Calculated properties

Crystal & Method & Remark & Index of refraction at 1550 nm \\
\hline
amorphous Te0.39As0.34Ge0.27 & r2SCAN with HSE06's shift & a learned potential made the glass & 4.056 \\